Simulation summary

formula; symmetry; theory; largest local moment [Bohr magnetons]; net magnetization [T]; ferromagnetic stabilization energy relative to the lowest competing magnetic order [meV per magnetic atom]
monoclinic MnCrO4H2; Pc; r2SCAN+U; 3.40; 0.00; -10